DFT results

Calculations on the reaction La-O + HCl → La-Cl + H-O of one molecule with one La-O bond in amorphous phase of La2Si2O7 (at one 2.64 Å bond picked as typical, with the attacked La bonded to 8 O, and the leaving O to 1 Si and 3 La at angles of 94°, 98° and 113° to the bond) with rev-vdW-DF2 on r2SCAN+rVV10 geometries (remark: the same calculation in r2SCAN+rVV10 missed its lab check on reaction energies; a learned potential made the glass; other bonds change too; the search is unsure in glasses with a metal; the molecule falls apart with no barrier; the attacked bond doesn't fully break) yield an E(product) − E(empty glass) − E(free molecule) of -0.21 eV. Calculations on the oxygen vacancy with added hydrogen near the interface between SiO2 and (001) silicon (0.5 Å into the amorphous SiO2 from interface 1) with HISS (remark: one site in one model; a metastable level in HSE06; the passivant doesn't stay bonded at the defect; its rebonding leaves an atom further out short of a bond; the same calculation in HSE06 missed its lab check) yield a +3/+2 CTL with respect to the VBM of Si of 0.04 eV.